Calculated properties

According to DFT-r2SCAN, NiBi2O6(001) surface (P4_2/mnm) (19.5 Å thick film) (remark: doubtful) has a surface energy of 1.4 J/m².

According to DFT-HSE06, CeGa2(11-20) surface (P6/mmm) (4.2 Å thick film) (remark: doubtful: it includes the strain energy of another functional's geometry) has a surface energy of 1.2 J/m².

At the DFT-PBEsol level, Ni4ZnAl(100) surface (C2/m) (11.5 Å thick film) shows a surface energy of 2.5 J/m².

At the DFT-PBEsol level, Cs2GeSeTe(010) surface (P2_1/m) (4.4 Å thick film) shows a surface energy of 0.1 J/m².

According to PET-MAD-S 1.6 (machine-learned potential), ScRuIn(10-10) surface (P-62m) (17.5 Å thick film) has a surface energy of 1.5 J/m².

At the PET-OMat-S (machine-learned potential) level, the (101) surface of Nb5Te4 (I4/m) (13.7 Å film) shows a surface energy of 1.0 J/m².

At the TM level, the (001) surface of VNiGe (P21/m) (6.7 Å film) (remark: doubtful: it includes the strain energy of another functional's geometry) shows a surface energy of 1.8 J/m².

At the PET-OMat-S (machine-learned potential) level, Fe3Pt(10-10) surface (P6_3/mmc) (11.2 Å thick film) shows a surface energy of 1.9 J/m².